Sb-doped SiGe (F-43m, 2.2×10²⁰ cm⁻³, 0.926% of Si sites substituted) (non-SOC calculation, ordered alloy host at its undoped r2SCAN lattice constants, periodic neutral impurity array) was studied in LAK on r²SCAN geometries (remark: not checked against measurements), where its EF relative to the CB edge (undoped host, rigid bands, equal number of added electrons) equals 0.103 eV and its Fermi-level DOS of the undoped crystal in the rigid-band approximation (RBA) at the same electron density n equals 3.3e+21 per eV per cm³.
Within HSE06 on r²SCAN geometries, R3m-phase InGaZnO₄ doped on the In site at Zr/(Zr + In) = 25 at.% (3.1×10²¹ Zr atoms/cm³) (host crystal with unmixed Ga and Zn layers at its undoped r2SCAN lattice constants, regularly spaced neutral dopants, without spin-orbit effects) (remark: not checked against measurements; the Fermi level is uncertain) is found to have a Fermi level relative to the conduction band minimum of 1.914 eV.
Te-doped GaAs (F-43m, 8.1×10²⁰ cm⁻³, 3.7% of As sites substituted) (periodic charge-neutral doping, pristine r2SCAN lattice constants, SOC not included) was studied in LAK on r²SCAN geometries (remark: not checked against measurements; the sampled k-points may miss some valleys), where its Fermi level relative to the conduction band minimum equals 0.587 eV.
β-Ga2O3 (C2/m) with F on 1.11% of the O sites (6.3×10²⁰ cm⁻³) (periodic array of neutral dopants, site beside 3 Ga (1 of them tetrahedral), at the undoped r2SCAN lattice, site symmetry m, no spin-orbit coupling) was studied in r2SCAN (remark: not checked against measurements; another form is close in energy, and other methods may prefer it), where its EF − EC (undoped host with the same number of electrons in jellium) equals 0.840 eV.
β-Ga2O3 (C2/m) with Zr on 4.17% of the Ga sites (1.6×10²¹ cm⁻³) (periodic array of neutral dopants, site beside 6 O, at the undoped r2SCAN lattice, site symmetry m, no spin-orbit coupling) was studied in HSE06 on r²SCAN geometries (remark: not checked against measurements), where its Fermi level relative to the conduction band minimum equals 1.385 eV.
the R3m phase of InGaZnO₄ with zirconium impurities occupying 6.25% of the gallium lattice sites (7.7×10²⁰ per cm³) (host crystal with unmixed Ga and Zn layers at its undoped r2SCAN lattice constants, regularly spaced neutral dopants, without spin-orbit effects) was studied in TASK on r²SCAN geometries (remark: not checked against measurements), where its Fermi level relative to the conduction band minimum equals 0.898 eV.
Re-substituted 2H-MoSe₂ (P63/mmc, 2% of Mo replaced, N_Re = 3.2×10²⁰ cm⁻³) (neutral dopants periodically arranged in the layered bulk, cell fixed to the undoped r2SCAN+rVV10 one, spin-orbit interaction omitted) was studied in LAK on r²SCAN+rVV10 geometries (remark: not checked against measurements; the sampled k-points may miss some valleys), where its EF − EC (undoped host with the same number of electrons in jellium) equals 0.082 eV.
4H-SiC (P63mc) with P on 2.08% of the Si sites (1.0×10²¹ cm⁻³) (periodic array of neutral dopants, site beside 4 C (quasi-cubic), at the undoped r2SCAN lattice, site symmetry 3m, no spin-orbit coupling) was studied in TASK on r²SCAN geometries (remark: not checked against measurements; another form is close in energy, and other methods may prefer it), where its Fermi level relative to the conduction band minimum equals 0.376 eV.
Within TASK on r²SCAN geometries, SnO₂ (P42/mnm) doped on the Sn site at an atomic ratio As/(As+Sn) of 4.17% (1.1×10²¹ cm⁻³) (periodic charge-neutral doping, pristine r2SCAN lattice constants, SOC not included) (remark: not checked against measurements; the Fermi level is uncertain) is found to have a Fermi level relative to the conduction band minimum of 1.072 eV.
heavily doped Ge (Fd-3m) with Bi substituting for 1.56% of the host atoms (6.8×10²⁰ cm⁻³) (neutral dopants in a periodic supercell, undoped r2SCAN lattice parameters, without SOC, CBM taken at L) was studied in TASK on r²SCAN geometries (remark: not checked against measurements; the sampled k-points may miss some valleys), where its EF − EC (undoped host with the same number of electrons in jellium) equals 0.419 eV.
Within HSE06 on r²SCAN geometries, R3m-phase InGaZnO₄ doped on the In site at Zr/(Zr + In) = 11.1 at.% (1.4×10²¹ Zr atoms/cm³) (host crystal with unmixed Ga and Zn layers at its undoped r2SCAN lattice constants, regularly spaced neutral dopants, without spin-orbit effects) (remark: not checked against measurements) is found to have a Fermi level relative to the conduction band minimum of 1.315 eV.
Sb-substituted Si₃Ge (P-4m2, 12.5% of the Ge sublattice, dopant concentration 1.5×10²¹ cm⁻³) (non-SOC calculation, ordered alloy host at its undoped r2SCAN lattice constants, periodic neutral impurity array) was studied in LAK on r²SCAN geometries (remark: not checked against measurements; the sampled k-points may miss some valleys), where its EF − EC (undoped host with the same number of electrons in jellium) equals 0.492 eV.
S-doped InAs (F-43m, 6.6×10²⁰ cm⁻³, 3.7% of As sites substituted) (without spin-orbit coupling, r2SCAN+rVV10 cell size and shape kept as before doping, periodically spaced neutral dopants) was studied in TASK on r²SCAN geometries (remark: not checked against measurements; the Fermi level is uncertain; the sampled k-points may miss some valleys), where its Fermi level relative to the conduction band minimum equals 1.312 eV.
Ge (Fd-3m) with Sb on 0.463% of the Ge sites (2.0×10²⁰ cm⁻³) (periodic array of neutral dopants, at the undoped r2SCAN lattice, no spin-orbit coupling, conduction band edge taken at L) was studied in LAK on r²SCAN geometries (remark: not checked against measurements; the sampled k-points may miss some valleys), where its EF − EC (undoped host with the same number of electrons in jellium) equals 0.194 eV.
the R3m phase of InGaZnO₄ with germanium impurities occupying 6.25% of the gallium lattice sites (7.7×10²⁰ per cm³) (host crystal with unmixed Ga and Zn layers at its undoped r2SCAN lattice constants, regularly spaced neutral dopants, without spin-orbit effects) was studied in TASK on r²SCAN geometries (remark: not checked against measurements), where its EF relative to the CB edge (undoped host, rigid bands, equal number of added electrons) equals 0.918 eV and its Fermi-level DOS of the undoped crystal in the rigid-band approximation (RBA) at the same electron density n equals 1.5e+21 per eV per cm³.
Within r2SCAN, bulk InAs (F-43m) in which Ge substitutes for 6.25% of the In (N_Ge = 1.1×10²¹ cm⁻³) (without spin-orbit coupling, r2SCAN+rVV10 cell size and shape kept as before doping, periodically spaced neutral dopants) (remark: not checked against measurements; the sampled k-points may miss some valleys) is found to have an EF − EC (undoped host with the same number of electrons in jellium) of 1.451 eV.
Within LAK on r²SCAN geometries, ZnO (P63mc) with Ta on 2.08% of the Zn sites (8.8×10²⁰ cm⁻³) (periodic array of neutral dopants, at the undoped r2SCAN lattice, site symmetry 3m, no spin-orbit coupling) (remark: not checked against measurements) is found to have an EF − EC (undoped host with the same number of electrons in jellium) of 1.026 eV.
InP (F-43m) with S on 3.7% of the P sites (7.3×10²⁰ cm⁻³) (periodic array of neutral dopants, at the undoped r2SCAN+rVV10 lattice, no spin-orbit coupling) was studied in r2SCAN (remark: not checked against measurements), where its EF relative to the CB edge (undoped host, rigid bands, equal number of added electrons) equals 0.949 eV and its Fermi-level DOS of the undoped crystal in the rigid-band approximation (RBA) at the same electron density n equals 4.5e+21 per eV per cm³.
Within HSE06 on r²SCAN geometries, ZnO (hexagonal, P63mc) with 6.25% Zr occupancy on the Zn site (2.6×10²¹ cm⁻³) (periodic charge-neutral doping, pristine r2SCAN lattice constants, SOC not included) (remark: not checked against measurements) is found to have an EF − EC (undoped host with the same number of electrons in jellium) of 2.627 eV.
R3m-phase InGaZnO₄ doped on the In site at Nb/(Nb + In) = 11.1 at.% (1.4×10²¹ Nb atoms/cm³) (crystalline, Ga and Zn in distinct layers, ordered neutral dopants, lattice constants fixed at pristine r2SCAN values, dopant site symmetry m, SOC neglected) was studied in HSE06 on r²SCAN geometries (remark: not checked against measurements; another form is close in energy, and other methods may prefer it), where its EF − EC (undoped host with the same number of electrons in jellium) equals 1.374 eV.
Se-doped GaAs (F-43m, 8.1×10²⁰ cm⁻³, 3.7% of As sites substituted) (periodic charge-neutral doping, pristine r2SCAN lattice constants, SOC not included) was studied in HSE06 on r²SCAN geometries (remark: not checked against measurements; the sampled k-points may miss some valleys), where its EF − EC (undoped host with the same number of electrons in jellium) equals 0.777 eV.
SiGe (F-43m) with Sb on 0.926% of the Ge sites (2.2×10²⁰ cm⁻³) (ordered alloy, periodic array of neutral dopants, at the undoped r2SCAN lattice, no spin-orbit coupling) was studied in r2SCAN (remark: not checked against measurements), where its EF − EC (undoped host with the same number of electrons in jellium) equals 0.105 eV.
4H-SiC (P63mc) with As on 1.56% of the C sites (7.6×10²⁰ cm⁻³) (periodic array of neutral dopants, site beside 4 Si (hexagonal), at the undoped r2SCAN lattice, site symmetry 3m, no spin-orbit coupling) was studied in TASK on r²SCAN geometries (remark: not checked against measurements; another form is close in energy, and other methods may prefer it), where its EF − EC (undoped host with the same number of electrons in jellium) equals 0.337 eV.
7.6×10²⁰ cm⁻³ N-doped SiC (polytype 3C, F-43m, C-site dopant fraction 1.56%) (periodic charge-neutral doping, pristine r2SCAN lattice constants, SOC not included) was studied in r2SCAN (remark: not checked against measurements), where its EF relative to the CB edge (undoped host, rigid bands, equal number of added electrons) equals 0.421 eV and its Fermi-level DOS of the undoped crystal in the rigid-band approximation (RBA) at the same electron density n equals 2.9e+21 per eV per cm³.